First-principles data

C20H32Ag2N6O6P2 (space group P-1, triclinic)
functional: r2SCAN+rVV10
electron effective mass in a direction tilted 8 degrees from the a axis: 3.3 m_e
me* at 15° from the (010) plane normal: 15 m_e

double perovskite RuDySr2O6
functional: r²SCAN
electron m* (∥ b): 0.61 m_e
electron effective mass along the a axis: 0.73 m_e

CuBr2·4H2O (space group P21/c, monoclinic)
functional: r2SCAN+rVV10
me* at 23° from [101]: 31 m_e
electron m* (∥ b): 33 m_e

ErTbTl2Se4 (space group P2/m, monoclinic)
functional: r2SCAN+rVV10
electron m* at 4° relative to the a–b plane normal: 2.0 m_e
me* perpendicular to that axis: 0.70 m_e

CdRb2Cl3F (space group Immm, orthorhombic)
functional: r2SCAN+rVV10
electron m* (∥ b): 0.40 m_e
electron effective mass along the a axis: 0.53 m_e
effective mass of electrons along the crystallographic c axis: 0.55 m_e

GaPb2CsF8 (space group P-1, triclinic)
functional: r²SCAN
effective mass of electrons at an angle of 4° to the crystallographic b axis: 0.44 m_e
effective mass of conduction electrons along a direction inclined 11° to the reciprocal lattice vector a*: 0.70 m_e
electron m* at 11° relative to the a–b plane normal: 1.6 m_e

Fr2U2S5 (space group Cmce)
functional: r2SCAN+rVV10
electron m* (∥ b): 6.3 m_e
effective mass of electrons along the crystallographic c axis: 6.5 m_e

HgNdRbTe3 (space group Cmcm, orthorhombic)
functional: r2SCAN+rVV10
electron effective mass along the a axis: 0.20 m_e
effective mass of electrons along the crystallographic c axis: 0.31 m_e
electron m* (∥ b): 0.36 m_e

Ga5AgS8 (space group P-42m, tetragonal)
functional: r²SCAN
in-plane electron effective mass m*ab: 0.25 m_e
effective mass of electrons along the crystallographic c axis: 0.31 m_e

NbYCa2O6 (space group P21/c, monoclinic)
functional: r²SCAN
electron m* (∥ b): 1.0 m_e
electron effective mass in a direction tilted 12 degrees from the a axis: 1.3 m_e
electron m* at 12° relative to the a–b plane normal: 1.4 m_e

Ca2SrAsN (space group P4/mmm, tetragonal)
functional: r²SCAN
in-plane electron effective mass m*ab: 0.71 m_e
effective mass of electrons along the crystallographic c axis: 0.11 m_e

C10H16O5 (space group P1, triclinic)
functional: r2SCAN+rVV10
me* at 16° from [11−1]: 0.84 m_e
me* at 6° from [011]: 1.1 m_e
me* at 21° from [1−10]: 3.6 m_e